Calculations on antisite Zn on the In sublattice in InGaZnO$_4$ in P2/m, #10 (cation-ordered model, 6-fold O-coordinated In site, mean neighbour distance 2.19 Å, spin moment 1 μB at charge 0 and 0 μB at charge -1, higher-energy local minimum at charge -1) with HISS (remark: such values missed their lab check) yield a relaxation energy in charge state 0, from the equilibrium geometry of charge state -1 of 0.92 eV, a Huang–Rhys factor on the q = 0 potential energy surface, starting from the q = -1 structure of 33, an energy of the effective phonon mode at charge 0, 1D configuration coordinate for the 0/-1 transition of 23 meV, a relaxation energy in charge state -1, from the equilibrium geometry of charge state 0 of 1.43 eV, a Huang–Rhys factor on the q = -1 potential energy surface, starting from the q = 0 structure of 47 and an energy of the effective phonon mode at charge -1, 1D configuration coordinate for the 0/-1 transition of 27 meV.